formula & symmetry & case & functional & result \\
\hline
BaCuP$_2$O$_7$ & P-1, no. 2 & T = 600 K & DFT-r2SCAN & median v$_g$ (heat carriers, highest-κ direction) 1.9 km/s; median relaxation time τ of the heat carriers in the direction of maximum thermal conductivity 1.2 ps \\
MnPdO$_4$ & C2/m, no. 12 & T = 300 K & r2SCAN+U+rVV10 & median v$_g$ (heat carriers, highest-κ direction) 3.8 km/s; median relaxation time τ of the heat carriers in the direction of maximum thermal conductivity 21 ps \\
KLaO2 & R-3m & at 300 K & DFT-r2SCAN & median speed of the phonons responsible for heat conduction along the hardest heat-flow direction 2.0 km/s; median τ of heat-carrying phonons along the direction of lowest κ 14 ps \\
Rb2CuVS4 & Fddd & at 300 K & r2SCAN+rVV10 & median speed of the phonons responsible for heat conduction along the hardest heat-flow direction 1.2 km/s; median τ of heat-carrying phonons along the direction of lowest κ 12 ps \\